## In$_{2}$SnCl$_{4}$ (C2/m)
PBEsol results
mean distance from the Cl site to its first shell of neighbours: 3.048 Å

## C$_{10}$Cl$_{4}$N$_{4}$S$_{4}$ (P2$_{1}$/c)
r²SCAN+D3(BJ) results
mean distance from the Cl site to its first shell of neighbours: 1.698 Å

## C5Cl2BrI2N (P21/c)
rVV10 results
mean distance from the Cl site to its first shell of neighbours: 1.739 Å

## C$_{10}$H$_{2}$Cl$_{2}$O$_{2}$S$_{2}$ (C2/c)
r²SCAN+D3(BJ) results
mean distance from the Cl site to its first shell of neighbours: 1.704 Å

## C$_{7}$H$_{5}$ClO$_{2}$ (P2$_{1}$)
HSE06+D3 results
mean distance from the Cl site to its first shell of neighbours: 1.733 Å

## hexachlorobenzene (perchlorobenzene)
r²SCAN+D3(BJ) results
mean distance from the Cl site to its first shell of neighbours: 1.709 Å

## PtTaCl6 (C2/m)
r²SCAN+rVV10 results
mean distance from the Cl site to its first shell of neighbours: 2.363 Å

## C6H3Cl3 (C2/c)
HSE06+D3 results
mean distance from the Cl site to its first shell of neighbours: 1.707 Å

## C$_{3}$Cl$_{3}$BrN$_{2}$S$_{3}$ (P2$_{1}$/m)
r²SCAN+D3(BJ) results
mean distance from the Cl site to its first shell of neighbours: 1.782 Å